{"formula": "GeSSeSn", "sg": "Pm, monoclinic", "case": "2 + 2 superlattice", "xc": "r²SCAN", "remark": "doubtful", "electron band mass [m_0]": 0.23}
{"formula": "KLaO₆Ti₂", "sg": "Pmm2, orthorhombic", "xc": "GGA-PBE", "remark": "doubtful", "electron band mass [m_0]": 0.63}
{"formula": "Al₃As₂Ga₃P₄", "sg": "Cm, monoclinic", "case": "1 + 1 superlattice", "xc": "PBEsol+D3", "electron band mass [m_0]": 0.28}
{"formula": "MgCdZn2Te4", "sg": "P3m1", "case": "1 + 1 superlattice", "xc": "PBE+U", "electron band mass [m_0]": 0.12}
{"formula": "HfSn3Se4S4", "sg": "R3m", "case": "1 + 1 superlattice", "xc": "LAK", "electron band mass [m_0]": 0.39}
{"formula": "Al₃PSb₂", "sg": "Imm2, orthorhombic", "xc": "r²SCAN", "electron band mass [m_0]": 0.37}
{"formula": "sinoite (N₂OSi₂)", "xc": "RPBE", "electron band mass [m_0]": 0.45}
{"formula": "GaN₃Sc₂", "sg": "I4/mmm, tetragonal", "xc": "GGA-PBEsol", "electron band mass [m_0]": 0.23}
{"formula": "KTlTeCl6", "sg": "R-3m", "case": "2 + 2 superlattice", "xc": "PW91", "remark": "doubtful", "electron band mass [m_0]": 0.45}
{"formula": "S₂SeTeZn₄", "sg": "P-4m2, tetragonal", "case": "2 + 2 superlattice", "xc": "GGA-PBE", "electron band mass [m_0]": 0.14}
{"formula": "LaScLu2O6", "sg": "P3m1", "case": "1 + 1 superlattice", "xc": "GGA-PBE", "electron band mass [m_0]": 1.62}
{"formula": "AgF₆Mg₂Rb", "sg": "P4/mmm, tetragonal", "case": "1 + 1 superlattice", "xc": "GGA-PBEsol", "electron band mass [m_0]": 0.60}
{"formula": "Al2SbAs", "sg": "P-4m2", "case": "1 + 1 superlattice", "xc": "GGA-PBEsol", "electron band mass [m_0]": 0.13}
{"formula": "ordered Mg₀.₅Cd₀.₅Cl₂", "sg": "C2/m, monoclinic", "xc": "PBE+D3(BJ)", "electron band mass [m_0]": 0.45}
{"formula": "ordered MoS₀.₅Se₁.₅", "sg": "P3m1, trigonal", "xc": "PBE+D3(BJ)", "electron band mass [m_0]": 0.55}
{"formula": "Ga₂InO₆Sc", "sg": "P-3m1, trigonal", "case": "1 + 1 superlattice", "xc": "GGA-PBEsol", "electron band mass [m_0]": 0.31}
{"formula": "ordered SnSe₀.₅S₀.₅", "sg": "Pmc2₁, orthorhombic", "xc": "rev-vdW-DF2", "electron band mass [m_0]": 0.19}
{"formula": "AlAsGaP", "sg": "R3m, rhombohedral", "xc": "GLLB-SC", "electron band mass [m_0]": 0.14}
{"formula": "Al₂GaInP₄", "sg": "P-4m2, tetragonal", "case": "1 + 1 superlattice", "xc": "GGA-PBE", "remark": "doubtful", "electron band mass [m_0]": 0.19}
{"formula": "CdHgS₄Zn₂", "sg": "P3m1, trigonal", "case": "1 + 1 superlattice", "xc": "PBE+D3(BJ)", "electron band mass [m_0]": 0.11}
{"formula": "SbAsS2I2", "sg": "Pmc21", "case": "2 + 2 superlattice", "xc": "rev-vdW-DF2", "electron band mass [m_0]": 0.29}
{"formula": "ferroelectric LiO₃Ta", "sg": "R3c, rhombohedral", "xc": "GGA-PBEsol", "remark": "doubtful", "electron band mass [m_0]": 0.93}
{"formula": "Ge₂N₂O", "sg": "Cmc2₁, orthorhombic", "xc": "GGA-PBE", "electron band mass [m_0]": 0.32}
{"formula": "In2MgZnSi2N6", "sg": "P1", "case": "2 + 2 superlattice", "xc": "GGA-PBEsol", "electron band mass [m_0]": 0.25}
{"formula": "Li₂NbO₇SrTa", "sg": "P4/mmm, tetragonal", "case": "2 + 2 superlattice", "xc": "DFT-LDA", "electron band mass [m_0]": 0.39}
{"formula": "AlAsGaSb", "sg": "Pm, monoclinic", "case": "1 + 1 superlattice", "xc": "LAK", "electron band mass [m_0]": 0.08}
{"formula": "CuLiO₆Ta₂", "sg": "R-3, rhombohedral", "case": "2 + 2 superlattice", "xc": "r²SCAN", "electron band mass [m_0]": 0.64}
{"formula": "PbFCl-type BaBrF", "xc": "GGA-PBE", "electron band mass [m_0]": 0.62}
{"formula": "BaO₆PbTi₂", "sg": "Pmc2₁, orthorhombic", "case": "2 + 2 superlattice", "xc": "GLLB-SC", "electron band mass [m_0]": 0.94}
{"formula": "Mg₃S₂Se₄Zn₃", "sg": "Pmn2₁, orthorhombic", "case": "2 + 2 superlattice", "xc": "r²SCAN", "electron band mass [m_0]": 0.20}
{"formula": "SSe₅Zn₆", "sg": "Cm, monoclinic", "xc": "DFT-LDA", "electron band mass [m_0]": 0.10}
{"formula": "AlGa₂InO₆", "sg": "Pm, monoclinic", "case": "2 + 2 superlattice", "xc": "GGA-PBEsol", "electron band mass [m_0]": 0.27}